polar orthorhombic (Pca21) HfO2 with Ti on 6.25% of the cation sites, (001) film at -3% biaxial strain, one quasi-random Hf30Ti2O64 cell
functional: r2SCAN+rVV10
volume per cation: 31.50 Å3
average anion off-centring along the polar direction, relative to the fluorite sites: 0.310 Å
half the trace of the in-plane stress tensor (tensile positive): -16.1 GPa

layered hexagonal AlN alloyed with Sc (12.5% of the cation sublattice), flat layers imposed, 0 GPa, Al₄₂Sc₆N₄₈ quasirandom supercell, single configuration
functional: r2SCAN+rVV10
volume per cation: 20.26 Å3
c/a axial ratio: 1.251

Mg-Nb co-doped wurtzite GaN with 33.3% Mg and 16.7% Nb on the cation sites, 0 GPa, Ga₂₄Mg₁₆Nb₈N₄₈ quasirandom supercell, single configuration
functional: r2SCAN+rVV10
volume per cation: 24.48 Å3
c/a axial ratio: 1.573
mean u parameter: 0.3851

antipolar o-HfO₂ (Pbca), film constrained in plane to the (111) net of the polar phase, biaxially strained by -3%, in its own energetically favored orientation
functional: r2SCAN+rVV10
volume per cation: 31.79 Å3
half the trace of the in-plane stress tensor (tensile positive): -13.7 GPa

Hf₀.₅Zr₀.₅O₂ (polar orthorhombic, Pca2_1) co-doped with Y on 3.12% and Gd on 3.12% of cation sites, with charge-compensating vacancies on 1.56% of the O sublattice, 0 GPa, one Hf₁₅Zr₁₅YGdO₆₃ quasirandom supercell, spatially uniform +P to −P switching, cross-plane oxygen motion through Pbcm
functional: r2SCAN+rVV10
remark: 4f levels left out
VTS per cation: 33.16 Å3
theoretical bandgap energy (at the transition state): 3.84 eV

polar Pca2₁ Hf₀.₅Zr₀.₅O₂ containing Er on 18.8% of cation sites together with compensating O-site vacancies on 4.69% of O sites, 0 GPa, Hf₁₃Zr₁₃Er₆O₆₁ quasirandom supercell, single configuration
functional: r2SCAN+rVV10
remark: the polar phase is strongly distorted; a more distorted form of the stress-free polar phase is lower
volume per cation: 34.30 Å3
average anion off-centring along the polar direction, relative to the fluorite sites: 0.205 Å

antipolar orthorhombic (Pbca) ZrO₂ doped with 3.12 cat.% Ca, charge-compensated by oxygen vacancies on 1.56% of the O sites, in-plane lattice fixed to the polar phase's (111) plane at +1% biaxial strain, most stable orientation of this phase, one Zr₃₁CaO₆₃ special quasirandom structure
functional: r2SCAN+rVV10
volume per cation: 34.36 Å3
half the trace of the in-plane stress tensor (tensile positive): 4.6 GPa

polar Pca2₁ HfO₂ containing Mg on 9.38% of cation sites together with compensating O-site vacancies on 4.69% of O sites, 0 GPa, Hf₂₉Mg₃O₆₁ quasirandom supercell, single configuration
functional: r2SCAN+rVV10
volume per cation: 32.87 Å3
average anion off-centring along the polar direction, relative to the fluorite sites: 0.232 Å

Ti-alloyed polar Pca2₁ ZrO₂ with Ti on 6.25% of cation sites, (001) film, -2% epitaxial strain, one Zr₃₀Ti₂O₆₄ SQS supercell
functional: r2SCAN+rVV10
volume per cation: 32.69 Å3
average anion off-centring along the polar direction, relative to the fluorite sites: 0.306 Å
half the trace of the in-plane stress tensor (tensile positive): -9.4 GPa

Mg-Hf co-doped wurtzite GaN with 25% Mg and 25% Hf on the cation sites, σ = 0, Ga₂₄Mg₁₂Hf₁₂N₄₈ SQS (one configuration), lowest path found for P reversal of 48 f.u., no constraint on the path
functional: r2SCAN+rVV10
VTS per cation: 25.27 Å3
axial ratio c/a at the transition state: 1.530
theoretical bandgap energy (at the transition state): 2.04 eV

Ce-alloyed polar Pca2₁ ZrO₂ with Ce on 12.5% of cation sites, (111) film, +2% epitaxial strain, one Zr₂₈Ce₄O₆₄ SQS supercell
functional: r2SCAN+rVV10
volume per cation: 35.66 Å3
average anion off-centring along the polar direction, relative to the fluorite sites: 0.239 Å
half the trace of the in-plane stress tensor (tensile positive): 6.0 GPa

Ca-Zr co-doped wurtzite AlN with 4.17% Ca and 4.17% Zr on the cation sites, 0 GPa, Al₄₄Ca₂Zr₂N₄₈ quasirandom supercell, single configuration
functional: r2SCAN+rVV10
volume per cation: 21.59 Å3
c/a axial ratio: 1.587
mean u parameter: 0.3842

Al,Ge-codoped t-HfO₂ (P42/nmc) with 12.5% Al and 6.25% Ge on the cation sublattice and 3.12% of O sites vacant for charge compensation, 0 GPa, Hf₂₆Al₄Ge₂O₆₂ quasirandom supercell, single configuration
functional: r2SCAN+rVV10
remark: the tetragonal cell is distorted, and is tetragonal only on average
volume per cation: 32.27 Å3

HfO₂ in the tetragonal P42/nmc phase with 75% zirconium substitution on the cation sublattice, 0 GPa, Zr₂₄Hf₈O₆₄ quasirandom supercell, single configuration
functional: r2SCAN+rVV10
volume per cation: 33.42 Å3

ZrO₂:(In,Nb) in the polar Pca2₁ phase, on 6.25% and 6.25% of cation sites respectively, zero stress, single Zr₂₈In₂Nb₂O₆₄ SQS, homogeneous polarization switching via the tetragonal phase
functional: r2SCAN+rVV10
VTS per cation: 33.98 Å3
theoretical bandgap energy (at the transition state): 3.72 eV

wurtzite GaN with La on 16.7% of the cation sites, (0001) film at +2% biaxial strain, one quasi-random Ga40La8N48 cell, lowest unconstrained path found for polarization reversal in 48 formula units
functional: r2SCAN+rVV10
VTS per cation: 26.55 Å3
axial ratio c/a at the transition state: 1.589
theoretical bandgap energy (at the transition state): 1.47 eV

polar orthorhombic (Pca21) HfO2 with Mg on 3.12% of the cation sites and compensating vacancies on 1.56% of the O sites, (001) film at +1% biaxial strain, one quasi-random Hf31MgO63 cell, lowest unconstrained path found for polarization reversal in 32 formula units
functional: r2SCAN+rVV10
VTS per cation: 33.59 Å3
theoretical bandgap energy (at the transition state): 4.57 eV

Mg-Hf co-doped wurtzite GaN with 12.5% Mg and 12.5% Hf on the cation sites, σ = 0, Ga₃₆Mg₆Hf₆N₄₈ SQS (one configuration), lowest path found for P reversal of 48 f.u., no constraint on the path
functional: r2SCAN+rVV10
VTS per cation: 24.28 Å3
axial ratio c/a at the transition state: 1.602
theoretical bandgap energy (at the transition state): 1.91 eV

HfO₂ in the tetragonal P42/nmc phase with 25% cerium substitution on the cation sublattice, 0 GPa, Hf₂₄Ce₈O₆₄ quasirandom supercell, single configuration
functional: r2SCAN+rVV10
remark: the tetragonal cell is distorted, and is tetragonal only on average
volume per cation: 35.01 Å3

wz-AlN with a cation-site B concentration of 12.5%, fully relaxed, one Al₄₂B₆N₄₈ SQS, uniform switching through the layered hexagonal (P6_3/mmc) structure
functional: r2SCAN+rVV10
VTS per cation: 18.99 Å3
axial ratio c/a at the transition state: 1.397
theoretical bandgap energy (at the transition state): 3.70 eV

polar orthorhombic (Pca21) Hf0.5Zr0.5O2 with Ca on 6.25% of the cation sites and compensating vacancies on 3.12% of the O sites, stress-free, one quasi-random Hf15Zr15Ca2O62 cell, lowest unconstrained path found for polarization reversal in 32 formula units
functional: r2SCAN+rVV10
VTS per cation: 33.51 Å3
theoretical bandgap energy (at the transition state): 4.03 eV

non-polar orthorhombic (Pbcn) HfO2 with Nb on 3.12% of the cation sites and N on 1.56% of the anion sites, stress-free, one quasi-random Hf31NbO63N cell
functional: r2SCAN+rVV10
volume per cation: 36.38 Å3

antipolar orthorhombic (Pbca) ZrO₂ doped with 6.25 cat.% Al, charge-compensated by oxygen vacancies on 1.56% of the O sites, in-plane lattice fixed to the polar phase's (111) plane at +1% biaxial strain, most stable orientation of this phase, one Zr₃₀Al₂O₆₃ special quasirandom structure
functional: r2SCAN+rVV10
volume per cation: 33.91 Å3
half the trace of the in-plane stress tensor (tensile positive): 5.4 GPa

polar Pca2₁ Hf₀.₅Zr₀.₅O₂ containing Ca on 3.12% of cation sites together with compensating O-site vacancies on 1.56% of O sites, in-plane lattice fixed to the polar phase's (111) plane at +2% biaxial strain, most stable orientation of this phase, one Zr₁₆Hf₁₅CaO₆₃ special quasirandom structure
functional: r2SCAN+rVV10
volume per cation: 34.43 Å3
half the trace of the in-plane stress tensor (tensile positive): 6.4 GPa

Mg-W co-doped wurtzite AlN with 37.5% Mg and 12.5% W on the cation sites, 0 GPa, Al₂₄Mg₁₈W₆N₄₈ quasirandom supercell, single configuration
functional: r2SCAN+rVV10
volume per cation: 23.11 Å3
c/a axial ratio: 1.527
mean u parameter: 0.4002

wz-AlN with a cation-site In concentration of 16.7%, (0001) film, +1% epitaxial strain, one Al₄₀In₈N₄₈ SQS supercell
functional: r2SCAN+rVV10
volume per cation: 22.53 Å3
c/a axial ratio: 1.583
mean u parameter: 0.3835
half the trace of the in-plane stress tensor (tensile positive): 4.2 GPa

wurtzite-structure AlN with an overall cation-site Sc fraction of 50% and the dopants placed only in every other basal plane, mechanically free, Al₂₄Sc₂₄N₄₈ cell, homogeneous polarity inversion along the layered hexagonal pathway
functional: r2SCAN+rVV10
VTS per cation: 23.47 Å3
axial ratio c/a at the transition state: 1.274
theoretical bandgap energy (at the transition state): 2.51 eV

ZrO₂ in the tetragonal P42/nmc phase with 6.25% tellurium substitution on the cation sublattice, 0 GPa, Zr₃₀Te₂O₆₄ quasirandom supercell, single configuration
functional: r2SCAN+rVV10
volume per cation: 34.08 Å3

wz-Al₀.₇₅Sc₀.₂₅N with a cation-site B concentration of 8.33%, (0001) film, -3% epitaxial strain, one Al₃₂Sc₁₂B₄N₄₈ SQS supercell
functional: r2SCAN+rVV10
volume per cation: 21.33 Å3
c/a axial ratio: 1.638
mean u parameter: 0.3736
half the trace of the in-plane stress tensor (tensile positive): -10.7 GPa

B-substituted AlN in the rocksalt structure (B cation-site fraction 6.25%), 0 GPa, Al₄₅B₃N₄₈ quasirandom supercell, single configuration
functional: r2SCAN+rVV10
volume per cation: 16.46 Å3

non-polar orthorhombic (Pbcn) Hf0.5Zr0.5O2 with V on 6.25% of the cation sites and N on 3.12% of the anion sites, stress-free, one quasi-random Hf15Zr15V2O62N2 cell
functional: r2SCAN+rVV10
volume per cation: 36.06 Å3

wurtzite Al₀.₆₇Sc₀.₃₃N with 12.5% Mg on the cation sublattice compensated by V_N on 4.17% of N sites, σ = 0, Al₂₆Sc₁₆Mg₆N₄₆ SQS (one configuration), lowest path found for P reversal of 48 f.u., no constraint on the path
functional: r2SCAN+rVV10
VTS per cation: 23.37 Å3
axial ratio c/a at the transition state: 1.410
theoretical bandgap energy (at the transition state): 1.09 eV